Computed values

Zr(NEtMe)4 adsorbed on bare Ru(0001), coverage 0.63 per nm², intact
functional: rev-vdW-DF2
shortest Zr(adsorbate)-Ru(surface) bond length: 2.85 angstrom